Calculated properties

r2SCAN+rVV10 predicts that Re_1 on Cu(110) (remark: this method missed its lab check on metal adatoms; functionals disagree on its spin; one such structure, met by chance) has an E_ads relative to the isolated atom, incorporated or surface-restructured configuration of -4.739 eV.
PBEsol on rescaled r2SCAN geometries gives decohesion at a (101̄0) layer of carbon atoms substituting for nitrogen in aluminum nitride (P6₃mc) (wurtzite structure, 1.62 C per nm² or 1 per 4 primitive cells of the plane, neutral cell, cut between atomic planes 1.79 Å apart, with Al and N outermost on both sides) (remark: not checked against measurements; may depend on the slab's thickness) a change in relaxed work of separation per C atom (bulk-to-surface segregation energy, negative if embrittling) of -0.75 eV, a relative change in relaxed cleavage energy compared with the pristine crystal of -4.1 % and a relaxed work of separation W_sep (both surfaces combined) of 4.50 J/m^2.